Calculated properties

With r2SCAN molecular dynamics, we obtain for the recoil ejection of Cu from the surface of initially clean Cu(111) surface with Cl at a coverage of 9.1 × 10¹⁴ cm⁻² (out-of-plane outward kick to Cu, recoil energy 7.485 eV, surface bonds 9 Cu-Cu and 3 Cu-Cl, 1.60 Å below the highest atom, 0.66 nm² cell, T 0 K, one MD run) a greatest force pulling the Cu back of 1.98 eV/Å, a rise of the Cu at the greatest force of 3.63 Å, an angle of its flight from the normal (as the Cu comes clear) of 0 degrees, a kinetic energy of its lateral motion (as the Cu comes clear) of 0.00 eV, a kinetic energy of the slab (as the Cu comes clear) of 0.70 eV and a largest displacement in the slab (as the Cu comes clear) of 0.60 Å.